Formula; Symmetry; Functional; Average DOS within approximately ±0.4 eV of the Fermi level [states/eV per atom]; Isotropic shear modulus μ (Hill approximation) [GPa]; Young's modulus (Voigt–Reuss–Hill average) [GPa]; Frequency of the highest optical mode at Γ in the computed cell [cm^-1]; Energy relative to the composition-weighted average of Ti3RuZn2 and Ti3RuCd2 in their P4/mmm forms [meV atom⁻¹]; Poisson's ratio (Voigt–Reuss–Hill average)
ordered Ti3RuZn1.5Cd0.5; I4mm, tetragonal; PBEsol; 0.702; 66.81; 174.2; 305.9; 16.08; 0.303